monoclinic C₂H₈FN₄O₄P (Cc) (pressurized to 1.5 GPa) was studied in DFT (LDA), where its calculated smallest direct gap equals 5.001 eV.
Within HSE06+D3, HgGaCl4 (P-1) is found to have a calculated smallest direct gap of 4.128 eV.
Within DFT-HSE06, Ag2HgSiS4 (Pmn21) (-4.5% biaxial strain in the (001) plane, other dimensions held) is found to have a calculated smallest direct gap of 1.873 eV, a median energy of the optical transitions of 6.950 eV, an energy relative to the unstrained cell of 40.35 meV/atom and a mean in-plane stress, positive in tension of -6.739 GPa.
monoclinic C₂N₄O₄S₃ (C2/c) (pressurized to 3 GPa) was studied in GLLB-SC, where its calculated smallest direct gap equals 2.436 eV.